DFT results

Crystal; Space group; Functional; Result
RbNaP3; Fmmm; r2SCAN; "hole effective mass in the heaviest direction 1.638 m_e; splitting between the top two valence bands at the VBM 1.09 eV; conduction-band complexity factor 1.7"
RuSc2Li; Fm-3m; r2SCAN; heat of formation -0.3 eV atom⁻¹